Simulation summary

According to DFT (PBEsol), ZrSi$_2$O$_6$ (C222) has a longest distance from O to its first shell of neighbours of 1.625 Å.
At the DFT (PBEsol) level, B2 YZn (Pm-3m) shows a density of states within about 0.2 eV of the Fermi level of 1.161 states/eV per atom and a mean Fermi velocity of 2.864 10⁵ m/s.
At the r2SCAN+D3(BJ) level, In$_2$SeS (Amm2) shows an energy relative to the Pm order of 3.193 meV/atom.
At the DFT (PBEsol) level, Ni$_2$Co$_2$SiGe (P$\bar{6}$m2) shows a theoretical band gap of 0.00 eV.
According to DFT (PBEsol), SnNbSr$_2$O$_6$ (P4/mmm) (pressure: 12 GPa) has a volume of 12.5 Å³/atom.
At the revPBE level, AlInO$_3$ (Pm$\bar{3}$m) shows an energy of formation of -1.73 eV/atom.
At the EAM (force field) level, fluorite-type PtAl2 (Fm-3m) shows an elastic constant C11 of 132.5 GPa, an elastic constant C12 of 112.3 GPa and an elastic constant C44 of -21.98 GPa.
At the optB88-vdW level, Hf3ZrO8 (Amm2) (+1.6% uniaxial strain along [100], other dimensions held) (remark: doubtful) shows a hole mass (harmonic mean over directions) of 1.485 m_e.